Simulation summary

## the aqueous cleavage of the Si-N bond of SiF3-N(SiH3)2 (a cluster model of silicon nitride) by OH⁻, 4 further explicit waters, etchant at 1 mol/L, an alternative to the lowest path found, associative path
ωB97M-V/C-PCM//B3LYP-D4 results
remark: this method missed its lab check; rough, as a constrained structure stands in for a saddle; ωB97M-V's Si-N barriers are far below those from measured etch rates
Gibbs energy barrier at 25 °C (largest rise from the reactants or any minimum reached first): 82.7 kJ/mol

## the aqueous cleavage of the B-N bond of B(NH2)(OH)-NHB(NH2)2 (a cluster model of boron nitride) by HF, 3 further explicit waters, etchant at 1 mol/L, associative path
ωB97M-V/SMD//B3LYP-D4 results
remark: this method missed its lab check; in ωB97M-V/SMD it lies below a neighboring minimum, so is no barrier from that side
Gibbs energy of the second transition state relative to the separated reactants (H transfer, 25 °C): 10.1 kJ/mol
Gibbs energy of the third transition state relative to the separated reactants (H transfer, 25 °C): 9.6 kJ/mol

## a-GaZnO (Ga:Zn = 5:1), Ga atom (bonded to 4 O; 3.82 Å from the defect) at an O vacancy holding two H (charge +2; as one H on metal and a hydroxyl; the missing O was bonded to 3 Ga; nearest metals Ga at 1.8 Å, Ga at 1.8 Å, Ga at 2.5 Å, Ga at 3.3 Å and Ga at 3.4 Å)
LAK on r2SCAN geometries results
remark: such values missed their lab check; a learned potential made the glass
quadrupole coupling C_Q of ⁷¹Ga: -20.9 MHz

## (101)-oriented alpha-cristobalite SiO2 with a silanol number of 4.9 OH/nm2 (all single silanols), reaction Zr-O-H* + Ti(OMe)4 → Zr-O-Ti(OMe)3* + MeOH (next cycle's ligand exchange; following O-H* + ZrCl4 → O-ZrCl3* + HCl and then O-ZrCl3* + H2O → O-ZrCl2(OH)* + HCl and then O-ZrCl2(OH)* + H2O → O-ZrCl(OH)2* + HCl and then O-ZrCl(OH)2* + H2O → O-Zr(OH)3* + HCl; the grafted Zr is bonded to one O and one OH of the surface), lateral cell size 1.63 nm²
rev-vdW-DF2//r2SCAN+rVV10 results
remark: r2SCAN+rVV10 missed its lab check on barriers
activation barrier (from the adsorbed state): 0.79 eV
transition-state energy (relative to the separated reactants): -1.11 eV
reverse barrier (from the adsorbed products): 0.75 eV
overall barrier (largest rise from any state to a later one, desorption included): 1.17 eV

## a shorted capacitor of polar (Pca21) Hf0.5Zr0.5O2 (001) between RuAl(110) electrodes, 8 cation planes thick, ordered alloy, CsCl-type RuAl strained to fit the film, abrupt single-domain model, polarization counted from cubic fluorite, with 1/2 F added for each outermost cation at its top interface, polarized toward the top interface, at the interface that the polarization points toward
r2SCAN+rVV10 results
remark: not checked against measurements
distance from the film's outermost cations to the electrode's first plane: 2.64 Å
buckling of the electrode's first plane: 0.37 Å
Bader charge of the nearer half of the electrode: 1.94 e/nm²
mean Bader charge of the film's outermost F: -0.80 e
mean Bader charge of the film's outermost O: -1.37 e
greatest height of the film's F beyond its outermost cations: 0.03 Å

## hydroxylated monoclinic ZrO2 (001) with a bridging OH density of 7.5 nm⁻², reaction O-H* + InMe3 → O-InMe2* + CH4 (first ligand exchange), lateral cell size 1.07 nm²
transition-state theory on HSE06-D3(BJ)//r2SCAN+rVV10 results
remark: r2SCAN+rVV10 missed its lab check on barriers
log10 of the rate constant of crossing the barrier in s⁻¹ (from the adsorbed state, 100 °C): 6.9
log10 of the rate constant of crossing the barrier in s⁻¹ (from the adsorbed state, 200 °C): 8.3
log10 of the rate constant of crossing the barrier in s⁻¹ (from the adsorbed state, 300 °C): 9.2
log10 of the rate constant of crossing the barrier in s⁻¹ (from the adsorbed state, 400 °C): 9.9

## interfacial diffusion of Ru along the Ti-terminated Cu(111)–TiN(111) coincidence boundary, periodic interface cell with 4:3 surface cells, 30° between the lattices, TiN strain -2.4% × -2.4%
DFT (r2SCAN) results
remark: this method missed its lab check; an idealized interface
migration barrier of the pair of substitutional Ru and a vacancy on Cu sites (along [-101]): 0.76 eV
migration barrier of the pair of substitutional Ru and a vacancy on Cu sites (along [1-21]): 0.76 eV

## fluorinated anatase TiO2(101), with 10.3 F per nm², reaction Ti(Me2amd)2* + F* + H(Me2amd)(g) → Ti(Me2amd)3* + HF(g) (Me2amd = N,N'-dimethylacetamidinate) at a top Ti atom (originally bonded to 4 O and 2 F), 1.16 nm² cell
HSE06-D3(BJ)//r2SCAN+rVV10 results
remark: not checked against measurements; a state may be metastable; crowded by its periodic images
reaction energy of the ligand's uptake: 1.21 eV

## single Ti atom adsorbed at the B step edge (triangular microfacet) of Cu(111)
DFT-PBEsol results
energy at the step's foot relative to the terrace: -0.955 eV

## the aqueous cleavage of the Si-Si bond of SiF3-SiH(SiH3)2 (a cluster model of silicon) by OH⁻, 3 further explicit waters, etchant at 1 mol/L, associative path
ωB97M-V/SMD//B3LYP-D4 results
remark: this method missed its lab check
Gibbs energy barrier at 25 °C (largest rise from the reactants or any minimum reached first): 53.2 kJ/mol
log10 of the Eyring rate per bond in s⁻¹ (25 °C, 1 mol/L of etchant): 3.5

## 2L In2S3 (α-In2Se3 type, fourfold sides inward, AcBbA BcCaB), 4 GPa pressure applied perpendicular to the layers, first letter is the lowest site, anion sites in capitals
HSE06 on r2SCAN+rVV10 geometries results
remark: not checked against measurements; a layer's own planes slip at some shifts, so it may keep its form only by symmetry
valence band maximum relative to the vacuum above (at 0.29 of the way from Γ to M): -7.753 eV
share of the valence band maximum on layer 1 from the bottom: 100 %
share of the valence band maximum on layer 2 from the bottom: 0.00 %
conduction band minimum relative to the vacuum above (at Γ): -5.893 eV
share of the conduction band minimum on layer 1 from the bottom: 45 %
share of the conduction band minimum on layer 2 from the bottom: 55 %

## SiO2 on Si0.75Ge0.25(110) strained to Si, Si dangling bond (backed by three Si, a centre of the Pb family) near the interface, 0.7 Å into the Si0.75Ge0.25 from interface 2, total charge 0, reaction: Si-H + HF → Si-F + H2
r2SCAN + transition-state theory with a kT/h prefactor results
remark: one path at one site in one model; an end point may not be fully relaxed; not checked against measurements
log10 of the zero-point-corrected forward rate per second (at 125 °C): -2.2
log10 of the zero-point-corrected forward rate per second (at 400 °C): 4.2

## initially bare GaN(10-10), after adsorbing 4.1 H per nm², 0.99 nm² cell
r2SCAN+rVV10 results
remark: from a provisional projection
mean ICOHP of the intact back bonds to Ga before the modification (surface N bonded to 1 H of the added atoms): -7.05 eV
mean ICOHP of the intact back bonds to Ga after the modification (surface N bonded to 1 H of the added atoms): -5.53 eV

## a-InZnO (In:Zn = 1:2), Zn atom (bonded to 5 O at 1.99 to 2.22 Å), quenched sample no. 3, free of defects
r2SCAN with semicore states results
remark: such values missed their lab check; a learned potential made the glass; the sign means little, as η is near 1
quadrupole coupling C_Q of ⁶⁷Zn: -16.7 MHz

## bare amorphous Al2O3, C atom (bonded to 2 H, C and S) of intact adsorbed EtSH, coverage 0.90 per nm²
r2SCAN+rVV10 results
remark: one small patch, and a learned potential made the glass; at best metastable, as a reacted form is lower
bond length C-H: 1.09 Å
bond length C-C: 1.51 Å
bond length C-S: 1.84 Å
height above the adsorbate-free surface's top heavy atom: 2.2 Å

## SiH3Cl(ads) → SiH2Cl(ads) + H(ads) on iPr-dad-precovered (0.6 nm⁻²) Co/Si-terminated CoSi(100), 1.56 nm² cell, iPr-dad: 1,4-diisopropyl-1,4-diazabutadiene
rev-vdW-DF2 results
remark: this method missed its lab check on clean surfaces' barriers; it may split as it lands
activation barrier from the adsorbed reactant: 0.33 eV